Simulation summary

Cd2InSbO6 in R3; LDA; mean electron effective mass: 0.17 electron masses
Na3LiZr2Se6 (sodium lithium zirconium selenide) in C2/m, no. 12; LAK (remark: doubtful: it includes the strain energy of another functional's geometry); formation energy: -1.49 eV per atom